DFT results

Formula & Space group & Theory & Result & measured \\
\hline
rhombohedral K₂Sn(BO₃)₂ & R3̄m, no. 166 & r²SCAN shifted to the HSE06 gap & RI at 589 nm (polarization ⊥ c) 1.69; nc(589 nm) 1.63 & - \\
C7H9NO2 & P-1 & r²SCAN+rVV10 shifted to the HSE06 gap & refractive index for 589 nm light polarised at an angle of 8° to the b-axis 1.57; index of refraction at 589 nm almost perpendicular to the ab-plane 1.87; refractive index n at 24° from [100] (λ = 589 nm) 1.88 & - \\
trigonal LiAgPuCl₆ & P3̄1c, no. 163 & r²SCAN+rVV10 shifted to the HSE06 gap & RI at 589 nm (polarization ⊥ c) 2.26; nc(589 nm) 2.31 & - \\
tetragonal PbPdCl₄ & I4̄m2, no. 119 & r²SCAN+rVV10 shifted to the HSE06 gap & RI at 589 nm (polarization ⊥ c) 2.21; nc(589 nm) 1.97 & - \\
orthorhombic BiZnInS₄ & Imma, no. 74 & r²SCAN shifted to the HSE06 gap & refractive index at 589 nm for light polarized along a 3.08; b-axis refractive index at 589 nm 3.12; nc(589 nm) 3.10 & - \\
Ba3PN & Pmc21 & r²SCAN+rVV10 shifted to the HSE06 gap & refractive index at 589 nm for light polarized along a 3.12; b-axis refractive index at 589 nm 3.20; nc(589 nm) 3.14 & - \\
triclinic NaLi₂BP₂O₈ & P1̄, no. 2 & r²SCAN shifted to the HSE06 gap & 589 nm refractive index for polarization 42° off the c-axis 1.56; refractive index for 589 nm light polarised at an angle of 6° to the b-axis 1.56; refractive index n at 21° from [100] (λ = 589 nm) 1.57 & - \\
monoclinic YAuSnTe₃ & P2₁/m, no. 11 & r²SCAN+rVV10 shifted to the HSE06 gap & refractive index n at 35° from [100] (λ = 589 nm) 4.59; b-axis refractive index at 589 nm 5.38; 589 nm refractive index for polarization 18° off the c-axis 5.51 & - \\
Pa(SO4)2Br & P-3m1 & r²SCAN shifted to the HSE06 gap & RI at 589 nm (polarization ⊥ c) 2.01; nc(589 nm) 2.44 & - \\
C13H11NNiO6 & P-1 & r²SCAN+rVV10 shifted to the HSE06 gap & 589 nm refractive index for polarization 31° off the c-axis 1.67; refractive index for 589 nm light polarised at an angle of 17° to the b-axis 1.81; refractive index n at 45° from [100] (λ = 589 nm) 1.94 & - \\
orthorhombic Ba₂CeZnSe₅ & Cmc2₁, no. 36 & r²SCAN+rVV10 shifted to the HSE06 gap & refractive index at 589 nm for light polarized along a 2.99; b-axis refractive index at 589 nm 2.95; nc(589 nm) 2.78 & - \\
monoclinic WO(SO₄)₂ & P2₁/c, no. 14 & r²SCAN+rVV10 shifted to the HSE06 gap & b-axis refractive index at 589 nm 1.75; 589 nm refractive index for polarization 3° off the c-axis 1.79; RI at 589 nm (almost normal to the bc plane) 1.84 & - \\
monoclinic CuFe₃(PO₄)₄ & Pm, no. 6 & r²SCAN+U shifted to the HSE06 gap & b-axis refractive index at 589 nm 1.78; refractive index n at 24° from [100] (λ = 589 nm) 1.86; 589 nm refractive index for polarization 27° off the c-axis 2.59 & - \\
Pm2NpN4 & Pbam & r²SCAN shifted to the HSE06 gap & refractive index at 589 nm for light polarized along a 2.92; b-axis refractive index at 589 nm 2.95; nc(589 nm) 2.94 & - \\
orthorhombic MnO(SO₄) & Pnma, no. 62 & r²SCAN+U shifted to the HSE06 gap & refractive index at 589 nm for light polarized along a 2.77; b-axis refractive index at 589 nm 2.74; nc(589 nm) 2.17 & - \\
tetragonal RbPdAsS₄ & I4/mcm, no. 140 & r²SCAN+rVV10 shifted to the HSE06 gap & RI at 589 nm (polarization ⊥ c) 2.08; nc(589 nm) 2.62 & - \\
orthorhombic CsZnRuF₆ & Imma, no. 74 & r²SCAN shifted to the HSE06 gap & refractive index at 589 nm for light polarized along a 1.59; b-axis refractive index at 589 nm 1.64; nc(589 nm) 1.59 & - \\
triclinic C₁₈H₂₁N & P1̄, no. 2 & r²SCAN+rVV10 shifted to the HSE06 gap & refractive index n at 17° from [100] (λ = 589 nm) 1.66; nc(589 nm) 1.76; refractive index for 589 nm light polarised at an angle of 32° to the b-axis 1.79 & - \\
orthorhombic Ba₅In₂As₆ & Pbam, no. 55 & r²SCAN+rVV10 shifted to the HSE06 gap & refractive index at 589 nm for light polarized along a 3.30; b-axis refractive index at 589 nm 3.57; nc(589 nm) 3.29 & - \\
K2Li2IrO4 & C2/m & r²SCAN shifted to the HSE06 gap & refractive index at 589 nm nearly normal to the ac plane 0.58; 589 nm refractive index for polarization 14° off the c-axis 1.89; refractive index n at 32° from [100] (λ = 589 nm) 2.01 & - \\
rhombohedral Cs₃Tb₂Br₉ & R3̄c, no. 167 & r²SCAN+rVV10 shifted to the HSE06 gap & RI at 589 nm (polarization ⊥ c) 1.86; nc(589 nm) 1.83 & - \\
orthorhombic Mg₂SiO₄ (magnesium orthosilicate) & Fddd, no. 70 & r²SCAN shifted to the HSE06 gap & refractive index at 589 nm for light polarized along a 1.66; b-axis refractive index at 589 nm 1.67; nc(589 nm) 1.65 & Mg2SiO4 (forsterite, Pnma): refractive index 1.66 (at 589 nm); Mg2SiO4 (olivine): refractive index 1.65 (at 589 nm, mean index) \\
monoclinic C₅H₁₂ClNO₂ & P2₁, no. 4 & r²SCAN+rVV10 shifted to the HSE06 gap & 589 nm refractive index for polarization 26° off the c-axis 1.55; b-axis refractive index at 589 nm 1.61; refractive index n at 23° from [100] (λ = 589 nm) 1.64 & - \\
triclinic C₂H₆NI₂ & P1̄, no. 2 & r²SCAN+rVV10 shifted to the HSE06 gap & refractive index for 589 nm light polarised at an angle of 54° to the b-axis 1.80; 589 nm refractive index for polarization 32° off the c-axis 1.82; refractive index n at 43° from [100] (λ = 589 nm) 3.47 & - \\